compound & symmetry & system & theory & DOS within ~0.2 eV of E_F [states/eV per atom] & mean Fermi speed [10⁵ m/s] & E_strain [meV atom⁻¹] & avg. in-plane stress (+ = tension) [GPa] \\
\hline
NbCo2Cu & Fm-3m & +1.5% biaxial strain in the (001) plane, other dimensions held & mBEEF & 0.346 & 3.088 & 7.034 & 6.590 \\